DFT results

[r²SCAN] NaSr3Be3(BO3)3F4 (space group R3m): shortest B–O bond length = 1.37 Å, shortest Be–O bond length = 1.58 Å, shortest Be–F bond length = 1.67 Å, shortest Na–F bond length = 2.22 Å, shortest Sr–F bond length = 2.44 Å
[r2SCAN+U] MgNi2O3 (space group Immm): shortest Mg–O bond length = 2.09 Å, shortest Ni–O bond length = 2.09 Å
[r2SCAN+rVV10] 6R-PbI2: shortest Pb–I bond length = 3.24 Å
[r²SCAN] Ag2InAlO4 (space group P-3m1): shortest Al–O bond length = 1.99 Å, shortest Ag–O bond length = 2.09 Å, shortest In–O bond length = 2.13 Å
[r²SCAN] BiMg2VO6 (space group Cmcm): shortest V–O bond length = 1.68 Å, shortest Mg–O bond length = 1.97 Å, shortest Bi–O bond length = 2.22 Å
[r²SCAN] YNiSi (space group Pnma): shortest Ni–Si bond length = 2.40 Å, shortest Y–Ni bond length = 2.86 Å
[r²SCAN] Y2Ag2Se3S (space group Cm): shortest Ag–S bond length = 2.64 Å, shortest Ag–Se bond length = 2.70 Å, shortest Y–S bond length = 2.75 Å
[r2SCAN+rVV10] MgCd2Se3 (space group Imm2): shortest Mg–Se bond length = 2.56 Å, shortest Cd–Se bond length = 2.64 Å
[r2SCAN+rVV10] Sr4BiAsO (space group I4mm): shortest Sr–O bond length = 2.46 Å, shortest Sr–As bond length = 3.11 Å, shortest Sr–Bi bond length = 3.39 Å
[r²SCAN] BaAuSF (space group Cmme): shortest Au–S bond length = 2.36 Å, shortest Ba–F bond length = 2.65 Å
[r²SCAN] CuMg31O32 (space group Pm-3m): shortest Mg–O bond length = 2.08 Å, shortest Cu–O bond length = 2.12 Å
[r2SCAN+rVV10] FeS6F2 (space group P-1): shortest Fe–F bond length = 1.88 Å, dNN(S–S) = 2.05 Å